r²SCAN+rVV10 run on Wulff shape of antipolar orthorhombic (Pbca) ZrO2, long axis a, with water at a chemical potential of -1.5 eV from a free molecule's energy at 0 K, built from the faces (001), (010), (011), (100), (201), (210), (211) (remark: not checked against measurements) finished: area share of the (211) faces = 55 %, area share of the (100) faces = 7 %, area share of the (001) faces = 11 %, area share of the (010) faces = 13 %, area share of the (011) faces = 6 %, area share of the (201) faces = 9 %